| crystal | space group | case | functional | result |
|---|---|---|---|---|
| BaPtGa2 | Cmcm | (100) surface, ending in BaPtGa2 over BaPtGa2 | r2SCAN | outward relaxation of surface Ba atoms relative to the slab center -0.06 Å; outward relaxation of surface Pt atoms relative to the slab center -0.17 Å; outward relaxation of surface Ga atoms relative to the slab center 0.04 Å |
| IrY3(001) surface | Pnma, No. 62 | terminated by 2 Y over Y | r2SCAN | azimuthally averaged tensile surface stress 1.7 N/m |